DFT results

1. rhombohedral Ca2CoPt3 (R-3m, No. 166): revTPSS (remark: not the ground state; doubtful: it includes the strain energy of another functional's geometry) E_form -0.63 eV atom⁻¹
2. hexagonal Ba6CdBiSb (P-6, No. 174): SevenNet-0 (machine-learned potential) (remark: without LO-TO splitting) highest-frequency Γ mode without LO–TO splitting 80 cm-1
3. trigonal BaSrZn6In (P-3m1, No. 164), P-3m1 order with 100% unlike pairs: r²SCAN+SOC density of states within about 0.4 eV of the Fermi energy 0.453 states/eV per atom
4. trigonal ZrSnPt3Se10 (P3m1, No. 156): HSE06+D3(BJ) calculated band-gap energy 0.00 eV
5. cubic V6MnCo (Pm-3, No. 200): SevenNet-l3i5 (machine-learned potential) lowest optical-branch frequency at the BZ center (negative for an imaginary mode) 153.2 cm-1
6. tetragonal CdTeMoO6 (P-421m, No. 113), +2% uniaxial strain along [110]: r²SCAN+rVV10 calculated direct gap Eg,dir 3.524 eV; vs observed: unstrained CdTeMoO6 (tetragonal, P-421m): band gap 3.59 eV
7. orthorhombic ScCuAlSn (Pmmm, No. 47): OFR2 atomic volume 17.5 Å³ per atom
8. orthorhombic Nb2PtLi3 (Pmm2, No. 25): DFT-HSE06 (remark: doubtful: it includes the strain energy of another functional's geometry) E_form 0.13 eV atom⁻¹